Simulation summary

Formula	Case	Functional	Remark	Result
two-atom system of uncharged O and Rb in free space	lowest state found, φ defined by V(r) = (Z_1Z_2e²/4πε_0r)φ(r)	scalar-relativistic r2SCAN	not checked against measurements	screening function φ(0.15 Å) 0.346; screening function φ(0.2 Å) 0.269; screening function φ(0.25 Å) 0.216; screening function φ(0.3 Å) 0.172; screening function φ(0.35 Å) 0.137; screening function φ(0.4 Å) 0.110
non-crystalline In-Zn oxide of metal composition In:Zn = 1:3	Zn atom (bonded to 4 O; 3.64 Å from the defect) at an O vacancy (charge +2; the missing O was bonded to 2 In and 2 Zn; nearest metals In at 1.6 Å, Zn at 2.8 Å, In at 2.8 Å, Zn at 3.2 Å and Zn at 3.2 Å)	r²SCAN	not checked against measurements; a learned potential made the glass; includes a lasting rearrangement of the glass; without the cell's charged background, about 0.2 eV higher per unit of positive charge; with the core hole its sign may differ	initial-state chemical shift of the Zn 1s binding energy from its mean in the defect-free film 0.09 eV; initial-state contribution to the Zn 1s binding energy shift, referenced to the same atom with no defect present 0.10 eV